Computed values

HfGeSi4N8 (space group I-4), neutral Si vacancy, 28-atom cell | DFT-PBE | total spin moment per cell: 4 μ_B | largest local spin magnetic moment μ_spin: 0.858 μ_B
O3PbTi (space group Cmm2), substitutional P impurity at the O site (2-fold site), under -2.4% of biaxial strain in the (110) plane, 1 in 24 | DFT-PBE | total spin moment per cell: 1 μ_B | largest local spin magnetic moment μ_spin: 0.291 μ_B